Simulation summary

compound & space group & case & functional & remark & result \\
\hline
rock-salt ZrN & Fm-3m & (0 0 1) surface, 20.5 Å thick film & PBE+rVV10L & - & N(E) within ~0.2 eV of E_F 0.348 states/eV per atom \\
ThPd & Pnma & (0 0 1) surface, 14.5 Å thick film & GGA-PBEsol & - & N(E) within ~0.2 eV of E_F 0.976 states/eV per atom \\
LaPtIn & P-62m & (10-10) surface, 6.6 Å film & r²SCAN & - & N(E) within ~0.2 eV of E_F 0.777 states/eV per atom \\
TaTiRu2 & P4/mmm & (1 1 0) surface, 8.8 Å thick film & r²SCAN & - & N(E) within ~0.2 eV of E_F 0.652 states/eV per atom \\
VReB4 & P-6m2 & (11-20) surface, 8.6 Å thick film & GGA-PBEsol & - & N(E) within ~0.2 eV of E_F 0.445 states/eV per atom \\
Si2C & C2221 & (0 1 0) surface, 7.3 Å thick film & BLYP & doubtful: the cells may differ in a second way, such as a distortion that only some of them made, so their differences needn't come from the stated change & N(E) within ~0.2 eV of E_F 0.231 states/eV per atom \\
anti-CdI2-type Ti2O & P-3m1 & - & AM05+U & - & N(E) within ~0.2 eV of E_F 0.363 states/eV per atom; average electron speed at the Fermi level 3.929 10⁵ m/s \\
ordered WSi1.5Ge0.5 & Amm2 & (0 1 0) surface, 9.1 Å thick film & GGA-PBE & doubtful & N(E) within ~0.2 eV of E_F 0.483 states/eV per atom \\
LiAg & - & (110)-cut slab, thickness of about 13 Å, with substitution of the outermost Li by Ti & GGA-PBE & doubtful & N(E) within ~0.2 eV of E_F 0.760 states/eV per atom \\
TiTaAlC & P63mc & - & r²SCAN & - & N(E) within ~0.2 eV of E_F 0.325 states/eV per atom \\
Sr & Im-3m & (0 0 1) surface, 7.0 Å thick film & GGA-PBEsol & - & N(E) within ~0.2 eV of E_F 1.576 states/eV per atom \\
Ti & - & (0001) film, about 12 Å thick, with Nb for the outermost Ti & GGA-PBEsol & - & N(E) within ~0.2 eV of E_F 1.033 states/eV per atom \\
Mg & R-3m & (0001) surface, 13.0 Å thick film & LDA & doubtful & N(E) within ~0.2 eV of E_F 0.436 states/eV per atom \\
LaFe2Ge2 & I4/mmm & - & GGA-PBE & - & N(E) within ~0.2 eV of E_F 0.852 states/eV per atom \\
Pd2SiGe & Pmc21 & - & GGA-PBEsol & - & N(E) within ~0.2 eV of E_F 0.238 states/eV per atom \\
Ti2CO & R-3m & (11-20) surface, 7.5 Å film & GGA-PBEsol & - & N(E) within ~0.2 eV of E_F 0.472 states/eV per atom \\
Ni3CuSn2 & P-6m2 & (11-20) surface, 4.3 Å film & GGA-PBE & doubtful & N(E) within ~0.2 eV of E_F 0.771 states/eV per atom \\
δ-WN & - & (11-20) surface, 7.1 Å thick film & PW91 & - & N(E) within ~0.2 eV of E_F 0.606 states/eV per atom \\
epsilon-Cu3Sn & Pmmn & (1 0 0) surface, 4.3 Å thick film & GGA-PBE & doubtful & N(E) within ~0.2 eV of E_F 0.459 states/eV per atom \\
CuZnS2 & P3m1 & (11-20) surface, 9.4 Å thick film & GGA-PBE & - & N(E) within ~0.2 eV of E_F 0.551 states/eV per atom \\
NiSi & - & (100)-cut slab, approximately 8 Å thick & GGA-PBEsol & - & N(E) within ~0.2 eV of E_F 0.583 states/eV per atom \\
Cs2ZrPAs & Immm & (1 0 0) surface, 5.2 Å thick film & GGA-PBE & - & N(E) within ~0.2 eV of E_F 0.924 states/eV per atom \\
LaRh2B2C & I4/mmm & (1 0 0) surface, 3.9 Å thick film & r²SCAN & - & N(E) within ~0.2 eV of E_F 0.363 states/eV per atom \\
L11 NiCu & - & (11-20) surface, 8.8 Å thick film & GGA-PBE & - & N(E) within ~0.2 eV of E_F 1.076 states/eV per atom; spin polarization near the Fermi level -53.12 %; maximum local spin moment 0.448 μB \\